Calculated properties

Task: estimate the DFT-PBEsol result for CaPb2AsBi [P3m1].
Answer: volume 32 Å³/atom

Q: What does LDA+U give for ZnCr2O4 [Fd-3m] ((001) biaxial strain, ε = +2.4%) (remark: not the ground state)?
A: The net magnetic moment is 0.9 μB/atom.